Bi2O2S [P-3m1], electrons | r2SCAN + spin-orbit coupling | maximum power factor divided by relaxation time at 300 K: 28 ×10¹⁰ W/(m K² s) | maximum power factor divided by relaxation time at 600 K: 80 ×10¹⁰ W/(m K² s) | maximum power factor divided by relaxation time at 900 K: 120 ×10¹⁰ W/(m K² s)
CaHfSiO5 [C2/c, no. 15], n-type carriers | HSE06 + spin-orbit coupling | maximum power factor divided by relaxation time at 300 K: 5.5 ×10¹⁰ W/(m K² s) | maximum power factor divided by relaxation time at 600 K: 18 ×10¹⁰ W/(m K² s) | maximum power factor divided by relaxation time at 900 K: 30 ×10¹⁰ W/(m K² s)